Task: estimate the HSE06 on r2SCAN+rVV10 geometries result for a slab model of the antipolar orthorhombic Pbca HfO₂ (100) surface (free-standing, 6 cation layers) (indexed in a 10.0 × 5.2 × 5.0 Å basis, double-sided NH₃ adsorption, 1 per side per 26 Å² cell) (remark: not checked against measurements; the bare film is only metastable; sensitive to the arrangement of H).
Answer: IP − IP_bare (each from the bulk valence band edge and averaged over both faces) -2.18 eV

Task: estimate the one-shot HSE06 on r2SCAN+rVV10 orbitals and geometries result for a vacuum-separated ZrO₂ (111) slab containing 5 cation planes and constructed from the non-centrosymmetric orthorhombic structure (space group Pca2_1) (polar axis: c, adsorbed H₂O: 2 per face, cell area: 46 Å²) (remark: not checked against measurements; it may have no barrier to the lower form; sensitive to the arrangement of H; only metastable).
Answer: IP − IP_bare (each from the bulk valence band edge and averaged over both faces) -0.40 eV